Computed values

| Compound | Case | Theory | Remark | Result |
|---|---|---|---|---|
| hydroxylated (-111) surface of monoclinic HfO2 with 2.3 terminal and 2.3 bridging OH groups per nm² | surface Hf atom (bonded to 6 O, and to C of the adsorbate; 1.9 Å below the adsorbate-free surface's top heavy atom) beside intact adsorbed GaEt3, surface coverage 0.76 nm⁻² | HSE06 ΔSCF on r2SCAN+rVV10 geometries | its lab check passed, but had no case like this; less sure for a transition metal in a compound | ΔE_B(Hf 4f7/2) relative to the substrate line 0.17 eV |
| amorphous SiO2 surface with OH at an areal density of 4.1 nm⁻² | Hf atom (in C16H41HfN4; bonded to 4 N, and to O of the surface) of reacted Hf(NEt2)4 (turned into C16H41HfN4 (with H from the slab, on O)), surface coverage 0.34 nm⁻² | r2SCAN ΔSCF on r2SCAN+rVV10 geometries | not checked against measurements; one small patch, and a learned potential made the glass; the surface is metastable, as it has a lower form; other products may be lower; less sure for a transition metal in a compound | core-level Hf 4f7/2 binding-energy shift (relative to Hf bonded to 4 N in gaseous Hf(NEt2)4) 0.58 eV; initial-state part of the Hf 4f7/2 shift (relative to Hf bonded to 4 N in gaseous Hf(NEt2)4) 1.03 eV; final-state (screening) part of the Hf 4f7/2 shift (relative to Hf bonded to 4 N in gaseous Hf(NEt2)4) -0.45 eV |